| Formula | Case | Functional | Remark | Result |
|---|---|---|---|---|
| amorphous InGaZnO4 (cooled at 3 K/ps) | O atom (bonded to 1 In, 1 Ga and 1 Zn at 1.83 to 2.06 Å), defect-free, quenched sample 3 | HSE06 on r²SCAN geometries | such values missed their lab check; a learned potential made the glass | C_Q(¹⁷O) 5.04 MHz |
| gaseous CoHCl(CO)2(NO) | - | PW6B95-D3(BJ)//ωB97X-D3(BJ) | spin-contaminated | spin-splitting energy E(S = 1) − E(S = 0) 33.9 kJ mol⁻¹ |
| amorphous Al2O3 with 7.2 OH groups/nm² | surface Al atom (bonded to 6 O; 3.6 Å below the adsorbate-free surface's top heavy atom) beside reacted F2 (split into 2 × F (on Al)), θ = 0.90 nm⁻² | PBEsol ΔSCF on r²SCAN+rVV10 geometries | its lab check passed, but had no case like this; one small patch, and a learned potential made the glass; the surface is metastable, as it has a lower form; its calibration, in a metal, may not carry over; other products may be lower | Al 2p3/2 XPS peak position on a binding-energy scale zeroed at the adsorbate-free surface's vacuum level and calibrated with one measured line 79.23 eV |
| a 2-atom W cluster on Si0.5Ge0.5(100)-(2×1), with one H on each dimer atom | lowest form found, including any reaction with the surface | DFT-PBEsol | the same calculation in r2SCAN+rVV10 missed its lab check; it reacts with the surface, and a lower structure may well be missing | cluster binding energy per atom vs. separated adatoms on the surface (positive = bound) 1.11 eV; formation energy per metal atom (reference: bulk metal) 2.57 eV; per-atom atomisation energy of the adsorbed cluster into gas-phase atoms, leaving the clean slab 6.57 eV |